First-principles data

SevenNet-0 (machine-learned potential) predicts that BaRuIrGe2 (I-4m2, #119) has a bulk modulus of 60 GPa. hybrid DFT (HSE06) predicts that Hg3AsClI2 (Pm, #6) has a volume of 36 Å³ per atom. DFT (r2SCAN) gives MgZrIrCo (F-43m) a volume of 15 Å³ per atom. DFT (PBEsol) gives MgCa2F6 (P-31m, #162) (uniaxially strained by +3% along [0001]) a volume of 14 Å³ per atom. hybrid DFT (HSE06) predicts that In5GaN5As (P3m1, #156) has a density of states within about 0.4 eV of the Fermi level of 0.076 states/eV per atom. DFT (PBEsol) gives W2RhCuAl8 (P312, #149) an elastic constant C33 of 267.9 GPa, an elastic constant C44 of 87.23 GPa, a Poisson's ratio (Hill average) of 0.324, a longitudinal speed of sound in a polycrystal of 5.670 km/s, a transverse speed of sound in a polycrystal of 2.893 km/s and an elastic Debye temperature of 394.6 K. DFT (PBEsol) gives AgAuIn2Bi2 (F222) an energy of formation of 0.0 eV per atom. optB86b-vdW predicts that Zr2FeIn (P4/mmm, #123) has an energy of formation of -0.3 eV per atom. r²SCAN+rVV10 predicts that YMoSn (P4/nmm, #129) has a density of states within about 0.2 eV of the Fermi level of 0.962 states/eV per atom. MS0 predicts that Ir2CuTa (Fm-3m, #225) has a theoretical band gap of 0.0 eV. DFT (PBEsol) gives La4Ti3O12 (R-3, #148) ((0001) plane strained biaxially by +0.75%) an energy relative to the unstrained cell of 1.434 meV/atom and a mean in-plane stress, positive in tension of 2.525 GPa. TM gives CrNi4 (I4/m, #87) (remark: doubtful: it includes the strain energy of another functional's geometry) an energy of formation of 0.0 eV per atom.